Calculated properties

Sc5Bi4Se (space group I4/mmm) by PBEsol + spin-orbit coupling → electrical resistivity at 300 K 70.0 micro-ohm cm